Computed values

Calculations on BaScRhO6 [P-31c] (-2% biaxial strain in the (0001) plane) with PBEsol+DMFT yield a theoretical bandgap of 0.00 eV.
With SevenNet-l3i5 (machine-learned potential), we obtain for monoclinic Ag2SrSe2 [C2/c, no. 15] (remark: without LO-TO splitting) an ω_max(Γ) of 181 1/cm.
Calculations on cubic CoTaSi [F-43m, no. 216] (on the lattice of WCoSi) with r2SCAN meta-GGA yield a magnetic moment per atom of 0.00 μB/atom.
With DFT-LDA, we obtain for tetragonal Rh2CrGe [I4/mmm, no. 139] a magnetic moment per atom of 0.00 μB/atom.